First-principles data

1. clean Si(001)-2×1, band of the antisymmetric Si-Cl stretch of Cl bonded to Si (one mode per cell) at the reacting site after the step SiH2Cl2(g) → SiHCl2* + H* (at the two atoms of one dimer (bare Ge and bare Ge)), 2.4 nm² cell: rev-vdW-DF2 (remark: the product may have lower forms) ⟨d⟩ of the stretching bonds 2.068 Å
2. gaseous NiOF, name: fluorooxonickel: ωB97X-D3(BJ) harmonic vibrational frequency of mode 1 of 4 (ascending order) 166 cm^-1, harmonic vibrational frequency of mode 2 of 4 (ascending order) 171 cm^-1, harmonic vibrational frequency of mode 3 of 4 (ascending order) 654 cm^-1, harmonic vibrational frequency of mode 4 of 4 (ascending order) 879 cm^-1
3. polar orthorhombic (Pca21) HfO2, clamped to the polar phase's (001) plane at -2% biaxial strain, in its own lowest orientation: r²SCAN+rVV10 Hf effective coordination number 6.8, mean bond length at Hf sites 2.131 Å, O effective coordination number 3.4, mean bond length at O sites 2.129 Å
4. TiN(001)/a-Al2O3/TiN(001) MIM structure with 5.2 added oxygen atoms per nm², O atom (bonded to 2 Al at 1.78 to 1.80 Å and 1 Ti at 2.03 Å; 3.0 Å from the defect's centre; 2.1 Å into the amorphous Al2O3 from the electrode's outer plane) at an N vacancy (in the electrode's outer plane) in a stack: r²SCAN (remark: one small model of the interface; the stack has a lower, rebuilt form; includes a wider rearrangement of the stack; atoms move off their sites) ground-state QTAIM charge of O -1.60 e, electron accumulation on the atom upon its core ionization, counted over bands within approx. 1 eV of the Fermi level 0.00
5. Zr single atom on free-standing graphene with a V_C defect whose 3 nearest-neighbour atoms are substituted by N, adatom binding site, substrate supercell of 71 atoms: r²SCAN+rVV10 work function on the adatom side of the sheet 3.42 eV
6. Cu–Cs pair (neutral atoms, isolated), lowest-energy state found, with respect to the isolated atoms: scalar-relativistic LDA (remark: not checked against measurements) interaction energy at a separation of 1.4 Å 25.74 eV, interaction energy at a separation of 1.5 Å 16.22 eV, interaction energy at a separation of 1.6 Å 9.958 eV, interaction energy at a separation of 1.8 Å 3.124 eV, interaction energy at a separation of 2 Å 0.149 eV, interaction energy at a separation of 2.2 Å -1.193 eV
7. low-density amorphous InGaZnO4 (5.53 g/cm³), O atom (neighbours Zn at 1.95 Å (which has 5 O), Zn at 1.97 Å (4 O), In at 2.11 Å (6 O), Zn at 2.30 Å (4 O); 2.5 Å from the defect) at interstitial H (charge -1; as H on metal; nearest metals Zn at 1.7 Å, In at 1.9 Å, Zn at 3.0 Å, Ga at 3.3 Å and Ga at 3.5 Å): r²SCAN (remark: not checked against measurements; a learned potential made the glass; usually not the lowest form at this charge; without the cell's charged background, about 0.2 eV higher per unit of positive charge; with the core hole its sign may differ) initial-state O 1s core-level binding energy shift relative to the O average in the defect-free film -0.29 eV, initial-state O 1s core-level shift (CLS) from the same atom's binding energy in the pristine structure -0.66 eV
8. amorphous In-Ga-Zn-O (In:Ga:Zn = 5:1:3), Ga atom (with a share of the trapped electrons; neighbours O at 1.87, 1.87 and 1.98 Å; nearest metal In at 2.71 Å; 2.09 Å from the defect) at an O vacancy holding one H (charge -1; as H on metal; the missing O was bonded to 1 Ga and 2 Zn; nearest metals Zn at 2.0 Å, Zn at 2.0 Å, Ga at 2.1 Å, In at 2.6 Å and Ga at 3.3 Å): r²SCAN (remark: such values missed their lab check; a learned potential made the glass; metals trap two of the electrons, and in HSE06 such forms are almost never as stable as charge +1; the sign means little, as η is near 1) C_Q (e²qQ/h) of ⁷¹Ga 14.5 MHz, asymmetry ηQ of the quadrupole coupling tensor 0.93